{"compound": "Nb3N5", "space_group": "C2/m, #12", "method": "r²SCAN", "density [g/cm³]": 5.58, "energy above competing phases [meV/atom]": 70, "cohesive energy [eV/atom]": 6.41}
{"compound": "MgSn", "space_group": "Fm-3m, #225", "method": "r²SCAN", "net magnetic moment [μB per atom]": 0.00}
{"compound": "MnTiO4", "space_group": "I41md", "method": "PBE", "net magnetic moment [μB per atom]": 0.00}
{"compound": "BaSiOSe2", "space_group": "P212121", "method": "PBE", "volume [Å³ per atom]": 26.9}
{"compound": "Eu4P2O", "space_group": "I4/mmm, #139", "method": "r²SCAN+rVV10", "density [g/cm³]": 6.77, "energy above competing phases [meV/atom]": 34, "cohesive energy [eV/atom]": 4.64, "states at Fermi level [per eV per atom]": 0.10}
{"compound": "NiMn2N2", "space_group": "I4/mmm, #139", "method": "r²SCAN", "formation energy [eV per atom]": -0.47}
{"compound": "RbHgCl3", "space_group": "Pm-3m", "method": "r²SCAN+rVV10", "density [g/cm³]": 4.51, "cohesive energy [eV/atom]": 2.53, "states at Fermi level [per eV per atom]": 0.038}
{"compound": "CsIO4", "space_group": "I4_1/a, #88", "method": "HSE06", "theoretical least direct gap [eV]": 4.75}
{"compound": "LaPtGe2", "space_group": "Cmcm, #63", "method": "r²SCAN", "density [g/cm³]": 9.39, "energy above competing phases [meV/atom]": -27, "cohesive energy [eV/atom]": 5.35, "states at Fermi level [per eV per atom]": 0.33}
{"compound": "sulvanite-type Cu3TaSe4", "method": "r²SCAN+rVV10", "volume [Å³ per atom]": 22.1}
{"compound": "Lu3GaO6", "space_group": "Cmc2_1, #36", "method": "HSE06", "net magnetic moment [μB per atom]": 0.00}
{"compound": "CsAgC4Cl2", "space_group": "P2_1/m, #11", "method": "r²SCAN+rVV10", "volume [Å³ per atom]": 18.5}
{"compound": "Ti2FeRh5B2", "space_group": "P4/mbm", "system": "compare: mixture", "method": "PBE", "volume in PBE [Å³ per atom]": 12.71, "formation energy in PBE [eV per atom]": -0.578, "largest moment on an atom in PBE [μB]": 3.10}
{"compound": "Mn2O(AsO4)", "space_group": "C2/c, #15", "method": "r²SCAN+U", "remark": "the magnetic order is undecided", "largest atomic moment [μB]": 4.21, "magnetisation [T]": 0.12, "lead of parallel spins over the best other order [meV per magnetic atom]": -16}
{"compound": "Zr3Te4", "space_group": "R-3m, #166", "method": "r²SCAN+rVV10", "net magnetic moment [μB per atom]": 0.00}
{"compound": "TiNiAs", "space_group": "Pnma, #62", "method": "r²SCAN+rVV10", "formation energy [eV per atom]": -0.85}